Simulation summary

DFT (r2SCAN) gives interstitial Na in amorphous Ta₄N₅ (initial guess: largest voids, structure relaxed, mean across sites) (remark: not checked against measurements; a learned potential made the glass; the glass settled further at some sites; an estimate, as the glass settled further at some sites) a dissolution energy relative to bulk Na of 0.15 eV.
DD-PBE0 on r2SCAN geometries gives an extra Ga atom in amorphous SiO2 of low density (charge 0, mean over cells' lowest sites) (remark: not checked against measurements; the glass is a bond-switching model) an E_sol (ref. free Ga atom) of -0.09 eV.
optB86b-vdW on r2SCAN geometries predicts that a Mn interstitial defect in W (space group #223) (remark: not checked against measurements) has a dissolution energy of Mn, referenced to bulk Mn of 4.65 eV.
DFT (r2SCAN) predicts that interstitial Cr in Nb2N (space group P-31m) (remark: not checked against measurements; it pushes an atom of N off its site) has a dissolution energy of Cr, referenced to bulk Cr of 5.46 eV.
r2SCAN+rVV10 on rescaled r2SCAN geometries predicts that a Br interstitial defect in Ta₂N (space group #162) (most stable site, Br next to 6 Ta and 3 N, host Ta/N displaced off the lattice sites, Br taken from HBr with release of H2) (remark: not checked against measurements; the lowest interstitial has a host atom off its site, which may take a high barrier to reach; in the undisturbed crystal it would dissolve less, bind to vacancies more strongly and perhaps move faster; the small cell strains the interstitial, raising its energy) has a solution energy without ZPE correction of 7.97 eV and a zero-point-corrected dissolution energy (zero-point term from r²SCAN) of 7.99 eV.
DFT (r2SCAN) predicts that a Pt atom occupying a N lattice site in TaN (space group #187) (remark: not checked against measurements) has a heat of solution of platinum (references: bulk Pt, N₂) of 10.27 eV.
DFT (r2SCAN) predicts that a Fe atom occupying a Hf lattice site in HfC (space group #225) (rich limits from the elemental reference phases or the onset of spontaneous vacancy formation, neglecting secondary compound phases) (remark: not checked against measurements) has a heat of solution of bulk iron at the Hf-rich limit of 4.37 eV and a heat of solution of bulk iron at the C-rich limit of 2.93 eV.
optB86b-vdW on r2SCAN geometries gives a Hf atom occupying a W lattice site in WC (space group #187) (remark: not checked against measurements; may not be converged with the cell's size) a dissolution energy of Hf with elemental bulk Hf and W as reference states of 0.68 eV.